{"compound": "gas-phase reaction Al(N(CH3)2)2(iPr-amd) → Al(CH3CH(CH2)NC(CH3)NCH(CH3)CH3)(N(CH3)2) + HN(CH3)2", "system": "iPr-amd: N,N'-diisopropylacetamidinate", "method": "transition-state theory on r2SCAN-D4//PBE0-D3(BJ) with Lindemann falloff", "remark": "the same calculation in ωB97M-V missed its lab check on main-group rates; the saddle lies below the separated products", "log10 of the rate constant in s⁻¹ at 300 °C in 100 Pa of N2": -6.2}
{"compound": "gaseous RuO(OH)2⁺", "system": "doublet, cation of: dihydroxooxoruthenium", "method": "PBE0-D3(BJ)//ωB97X-D3(BJ)", "ΔE_el(doublet → quartet) [eV]": 0.14}
{"compound": "SiBr3CH3 on the Si-terminated (111) surface of C54-phase TiSi2", "method": "rev-vdW-DF2", "remark": "this method missed its lab check on binding energies", "harmonic Gibbs free energy of adsorption at 10 Pa and 200 °C [eV]": 0.83, "harmonic Gibbs free energy of adsorption at 10 Pa and 300 °C [eV]": 1.09, "harmonic Gibbs free energy of adsorption at 10 Pa and 400 °C [eV]": 1.34}
{"compound": "benzaldehyde adsorbed on bare Cu(111)", "system": "coverage 1.14 per nm², intact", "method": "r2SCAN+rVV10", "net charge of the adsorbed species by Bader partitioning [e]": -0.60, "ΔWF on adsorption [eV]": -0.99}
{"compound": "gas-phase reaction Al(CH3CH(CH3)O)(CH3)2 + Si(OH)2(OSiH3)2 → Al(OSi(OH)(OSiH3)2)(CH3CH(CH3)O)(CH3) + CH4", "system": "second reactant: a molecular model of a geminal silanol; surface modeled: silica", "method": "PW6B95-D3(BJ)//ωB97X-D3(BJ)", "remark": "not checked against measurements; the new group bends back onto the metal, which a surface may not allow", "enthalpy of reaction at 298 K [kJ/mol]": -189.4}
{"compound": "surface reaction BHBr2_ads → BHBr_ads + Br_ads on single-crystal Mo(321)", "method": "harmonic transition-state theory on r2SCAN+rVV10//rev-vdW-DF2", "remark": "the same calculation in rev-vdW-DF2 missed its lab check on barriers", "log10(k_f/s⁻¹) at 200 °C": 12.5, "log10(k_f/s⁻¹) at 300 °C": 12.5, "log10(k_f/s⁻¹) at 400 °C": 12.5, "300 °C reverse rate constant per site at unit coverages, log10(k/s⁻¹)": 1.6, "reactive sticking coefficient at 300 °C (log10)": 0.0}
{"compound": "gas-phase dissociative electron attachment e⁻ + SiMe(NMe2)3 → SiMe(NMe2)2 + NMe2⁻", "method": "ωB97M-V//ωB97X-D3(BJ)", "remark": "not checked against measurements", "0 K thermochemical limit for the reaction [eV]": 3.81}
{"compound": "CH3NH2* dissociation into CH3* and NH2* on Ir(111)", "method": "harmonic transition-state theory on rev-vdW-DF2", "remark": "this method missed its lab check on barriers; a stray imaginary mode, so a lower structure may lie near", "log10(k_f/s⁻¹) at 200 °C": -12.1, "log10(k_f/s⁻¹) at 300 °C": -7.6, "log10(k_f/s⁻¹) at 400 °C": -4.4, "300 °C reverse rate constant per site at unit coverages, log10(k/s⁻¹)": -6.9, "reactive sticking coefficient at 300 °C (log10)": -11.9}
{"compound": "4-atom Al cluster on clean W2N(001) in the tetragonal β-Mo2N structure type", "system": "adsorbed without reacting with the surface", "method": "DFT (PBEsol)", "remark": "the same calculation in r2SCAN+rVV10 missed its lab check; the surface is metastable, as it has a lower form", "energy of the heaped or upright form less the flat-lying form [eV]": 1.58}
{"compound": "a vacancy of S beside a vacancy of S in the same plane in free-standing monolayer 1T-ZrS2", "method": "r2SCAN+rVV10", "remark": "a shallow level, mostly set by the cell's size; depends on the cell's size; such values missed their lab check", "(0/+) donor level above the valence band [eV]": 1.33, "(0/+) donor level below the conduction band [eV]": 0.21, "Fermi-level position of the +1/0 charge-state transition, with the vacuum level as zero [eV]": -5.47}
{"compound": "P42/nmc tetragonal HfO2, Gd on 6.25% of cation sites, compensating O vacancies on 1.56% of O sites", "system": "fully relaxed, single Hf30Gd2O63 SQS", "method": "r2SCAN+rVV10", "ρ [g/cm3]": 10.433}
{"compound": "H/Si(001)-(2×1), H-covered everywhere but the reaction site", "system": "reaction BH3(g) → BH2* + H* (dissociative adsorption) at the two atoms of one dimer (bare Ge and bare Ge), 2.36 nm² slab cell", "method": "rev-vdW-DF2//r2SCAN+rVV10", "remark": "r2SCAN+rVV10 missed its lab check on barriers", "activation energy from the adsorbed state [eV]": 0.08, "transition-state energy relative to the separated reactants [eV]": -1.29, "reverse reaction barrier [eV]": 0.27}
{"compound": "a free-standing (001) film of 6 cation layers cut from polar orthorhombic (Pca21) ZrO2", "system": "polar axis c, 1×2 cell, with 1 × (O²⁻ added on the positive face and O²⁻ taken off on the negative face) per 53 Å² cell", "method": "r2SCAN on r2SCAN+rVV10 geometries", "remark": "not checked against measurements; rough, as the bare film leaves this phase", "formation energy per surface charge pair, referenced to the bare film (negative values are favorable) [eV]": 1.860}
{"compound": "wurtzite AlN with Mg on 16.7% of the cation sites and Ti on 16.7% of the cation sites", "system": "(0001) film at +1% biaxial strain, one quasi-random Al32Mg8Ti8N48 cell, single domain", "method": "DFT (r2SCAN)", "remark": "the same calculation in r2SCAN+rVV10 missed its lab check", "d33,f (clamped film, out-of-plane) [pm/V]": 9.31}
{"compound": "bare (0001)-oriented ruthenium surface", "system": "F atom (in F4W; bonded to W, and to Ru of the surface; one of 2 alike) of the adsorbed product of the step WF5* → WF4* + F* (earlier: WF6 dissociates at its bond to F), 0.99 nm⁻² coverage", "method": "r2SCAN ΔSCF on r2SCAN+rVV10 geometries", "remark": "not checked against measurements; the product may have lower forms", "F 1s CLS vs. W-bonded F in gas-phase WF6 (WF of the adsorbate-free surface added) [eV]": -3.70, "F 1s XPS shift due to initial-state effects, relative to W-bound F in WF6 vapor, after adding the work function of the surface without adsorbate [eV]": -0.79, "F 1s BE shift due to final-state effects, referenced to F bound to W in WF6 vapor (WF of the adsorbate-free surface added to the BE) [eV]": -2.91}
{"compound": "tetragonal HfO2 in P42/nmc with non-compensating O vacancies at 6.25% of the O sites", "system": "relaxed lattice, Hf32O60 simulation cell", "method": "DFT (r2SCAN)", "remark": "the same calculation in r2SCAN+rVV10 missed its lab check; the tetragonal cell is distorted, and is tetragonal only on average", "mean static dielectric constant at fixed strain": 39.7, "lowest principal static dielectric constant at constant strain": 19.4, "intermediate principal value of the clamped static dielectric tensor": 40.3, "highest principal static relative permittivity at constant strain": 59.3}